## CdPSe2S (space group C2/m), sheet, 2 layers
rVV10 results
electron band mass: 0.17 m₀

## ordered Sc0.875Al0.125N (space group P2/m, #10), neutral Vac_{Sc} (site 2 of 5), 32-atom cell
r2SCAN results
mean radial shift ⟨Δr⟩ of the defect's first neighbours (negative if inward): 0.118 Å
greatest distance moved by any host atom: 0.119 Å

## (010) K5H3F2 surface (space group C2/m, #12), 5.8 Å film
HSE06 results
valence band maximum below the vacuum level: 4.08 eV

## BaScIrO6 (space group P312, #149)
r²SCAN+rVV10 results
cell volume per atom: 15.4 Å³ per atom

## (100) TlAsSe3 surface (space group P21, #4), 19.1 Å film
r2SCAN results
remark: doubtful: it includes the strain energy of another functional's geometry
surface energy σ: 0.28 J/m^2

## MgAu8Al2 (space group P-1, #2), neutral Al_{Au} (13-fold site), 33-atom cell
r2SCAN results
mean radial shift ⟨Δr⟩ of the defect's first neighbours (negative if inward): -0.031 Å
greatest distance moved by any host atom: 0.434 Å

## Ru3B (space group Cmcm), (110) surface, 8.0 Å film
optB88-vdW results
electron work function: 4.70 eV

## L12 Ni3Fe, Bi_{Ni}, 1 in 24
r2SCAN results
remark: doubtful: it includes the strain energy of another functional's geometry
energy of substitution: 2.72 eV

## (100) TaNbPd surface (space group P4/nmm, #129), 6.5 Å film
r2SCAN results
surface energy σ: 2.74 J/m^2

## L12 Pt3Ag (space group Pm-3m, #221), Ti_{Ag}, 1 in 8
r2SCAN results
lattice constant a: 3.962 Å
⟨dNN⟩ (dopant site, 12-fold coordination): 2.756 Å
ΔV/V (per-atom volumes): -0.418 %

## (11-20) PtNi3Al6 surface (space group P3m1, #156), 4.1 Å film
HISS results
remark: doubtful: it includes the strain energy of another functional's geometry
surface energy σ: 1.86 J/m^2

## Ga3N2P (space group Imm2), (100) surface, 10.2 Å film
BEEF-vdW results
remark: doubtful: it includes the strain energy of another functional's geometry
surface energy σ: 0.94 J/m^2